## hydrogen-terminated germanium (110) with one Ge-H bond per top-layer atom, etch step (*Ge)(*GeH)GeI2 + HI(g) → (*Ge)GeI3 + *GeH2 (HI breaking the Ge-Ge chain bond; once the site has reacted with 1 HI), supercell cross-section 1.36 nm²
r2SCAN+rVV10 results
remark: this method missed its lab check on barriers; a higher saddle may lie on the way; a lower path may exist; other bonds change too; the saddle covers only a later part of the step
reaction barrier measured from the adsorbed initial state: 0.97 eV
energy of the transition state with respect to the infinitely separated reactants: 0.71 eV
overall barrier height (largest energy of any state relative to any preceding state): 0.97 eV